Calculated properties

crystal & symmetry & case & functional & CBM depth below vacuum [eV] \\
\hline
BaAgInP2 & C2/m & (001) surface, 9.1 Å film & MS-B86bl & 2.10 \\